Simulation summary

Within SCAN+rVV10, Au2Se4SiSr (space group No. 23) is found to have a CBM effective mass of 0.26 m0.

ordered BiSe0.75S1.25 (space group No. 8) was studied in HSE06+D3, where its mixing energy relative to BiSe2 and BiS2 in the C2/m structure equals 10.28 meV atom⁻¹.

A neutral Pd vacancy defect (6-fold site) in MgPdZr (space group No. 157) (simulation box of 27 atoms) was studied in DFT-PBEsol, where its average DOS within approximately ±0.4 eV of the Fermi level equals 0.872 states/eV per atom.

A Bi substitutional on Sb in PtSbSe (space group No. 198) (sublattice concentration 1/16) was studied in vdW-DF3-opt2, where its average DOS within approximately ±0.4 eV of the Fermi level equals 0.411 states/eV per atom.

Within DFT (r2SCAN), Ta7Mo (space group I4/mmm) is found to have a cell parameter a of 4.642 angstrom, a length of lattice vector c of 13.13 angstrom, a mass per unit volume of 15.99 g cm⁻³, an average nearest-neighbor distance ⟨dNN⟩ of 2.827 angstrom and a separation of the closest pair of atoms of 2.821 angstrom.

A Br substitutional on O in pyrite iridium oxide (sublattice concentration 1/16) was studied in DFT (r2SCAN) (remark: doubtful), where its substitution energy equals 5.01 eV.

Ge2LaNi2Ti (space group No. 164) was studied in SevenNet-l3i5 (machine-learned potential) (remark: without LO-TO splitting), where its highest-frequency Γ mode without LO–TO splitting equals 220 cm⁻¹.

A Sb substitutional on Ge (site 1 of 2) in ordered Y4Ge2.5Sn0.5 (space group No. 82) (sublattice concentration 1/10) was studied in hybrid DFT (HSE06), where its substitution energy equals -0.32 eV.

A Sb substitutional on Se (site 2 of 4) in Cd5PbSe6 (space group No. 146) (sublattice concentration 1/24) was studied in MS-B86bl (remark: doubtful: it includes the strain energy of another functional's geometry), where its substitution energy equals 1.82 eV.

Within MACE-MPA-0 (machine-learned potential), a Sn substitutional on Si in GeP4SiZn2 (space group No. 82) (sublattice concentration 1/4) is found to have a substitution energy of 0.83 eV.

Within HSE12s+SOC, Cd2Mg2S5Zn (space group No. 44) is found to have a CBM effective mass of 0.22 m0.

The (0001) surface plane of Li2NiO2 (space group No. 164) (slab thickness = 4.9 Å) was studied in HSE12s, where its electron affinity χ equals 0.92 eV.

Within DFT-PBEsol, the (100) surface plane of GaMg (space group No. 63) (slab thickness = 9.8 Å) (remark: doubtful) is found to have an average DOS within approximately ±0.2 eV of the Fermi level of 0.313 states/eV per atom.

Within MEAM (force field), Co7Ni (space group No. 225) is found to have a K0 of 210 GPa.

HfNb2MoC4 (space group C2/m) was studied in DFT-PBEsol (remark: without LO-TO splitting), where its highest-frequency Γ mode without LO–TO splitting equals 685 cm⁻¹.

Mo4S2Se3Te3 (space group No. 6) was studied in r²SCAN+rVV10, where its formation energy from the elements equals -0.63 eV/atom.

Within SevenNet-0 (machine-learned potential), Ga3La3Rh2 (space group No. 189) is found to have a shear modulus (VRH average) of 7.16 GPa, a polycrystalline Young's modulus (Hill) of 20.69 GPa, a C11 of 71.88 GPa, a C12 of 63.00 GPa, a C13 of 57.99 GPa and a C33 of 64.47 GPa.

The (11-20) surface plane of ordered AlP0.5Sb0.5 (space group No. 160) (slab thickness = 4.1 Å) was studied in r²SCAN+D3(BJ)-ATM+SOC, where its electron affinity χ equals 3.67 eV.

Mg2Pd3Bi (space group C2/m) was studied in GAM, where its average DOS within approximately ±0.4 eV of the Fermi level equals 0.357 states/eV per atom.

Within DFT (r2SCAN), the (11-20) surface plane of CoFe2Ni (space group No. 160) (slab thickness = 6.2 Å) (remark: doubtful: the cells may differ in a second way, such as a distortion that only some of them made, so their differences needn't come from the stated change) is found to have an average DOS within approximately ±0.2 eV of the Fermi level of 0.666 states/eV per atom and an electron spin polarization in an energy window around EF of -62.10 %.

An Y substitutional on La in AgLaSe3Sr (space group No. 12) (sublattice concentration 1/6) was studied in SG4 (remark: doubtful: it includes the strain energy of another functional's geometry), where its substitution energy equals 0.11 eV.

Sn substituting for Sb in Ba2ScSbO6 (space group Fm-3m) (1 in 4) was studied in r²SCAN+rVV10 (remark: doubtful), where its total spin moment per cell equals 0.293 μB and its highest spin magnetic moment among all atomic sites equals 0.024 μB.

Within PET-OMat-S (machine-learned potential), an Au substitutional on Cu in AgCu2Pt (space group No. 139) (sublattice concentration 1/16) is found to have a substitution energy of 0.26 eV.

A neutral Ti-on-Al antisite (6-fold site) in Al3C4Si2Ti3 (space group No. 164) (simulation box of 48 atoms) was studied in WC, where its average DOS within approximately ±0.4 eV of the Fermi level equals 0.241 states/eV per atom.